Computed values

Crystal & System & Theory & Remark & Energetically favoured defect charge q throughout the energy gap of 4H-SiC [e] \\
\hline
Si dangling bond with three C neighbors and an added H atom near the 4H-SiC(11-20)/SiO2 interface & 0.8 Å into the 4H-SiC from interface 1 & HSE06 & one site in one model; shallow levels aren't counted; a lower structure may be missing & 0.00 \\